Simulation summary

Q: What does DFT (PBE) give for the (11-20) surface of Cs2FI [R-3m] (4.8 Å thick layer)?
A: The E_vac − E_VBM is 5.1 eV.

Task: estimate the PET-OMat-S (machine-learned potential) result for a neutral Hg vacancy (site 3 of 3) in HgS [P63mc] (in the sulfur-rich limit, using a cell of 36 atoms).
Answer: E_form 1.9 eV

Q: What does DFT (PBE) give for the (11-20) surface of PtZnSn2 [P-3m1] (8.8 Å film)?
A: The surface energy per unit area is 0.7 J m-2.

Task: estimate the MACE-MPA-0 (machine-learned potential) result for LiAgBiNbO6 [R3] (remark: doubtful: the cell and its end members may not have kept one structure).
Answer: alloy formation enthalpy from the R3 parent compounds Li2BiNbO6 and Ag2BiNbO6 12.30 meV atom⁻¹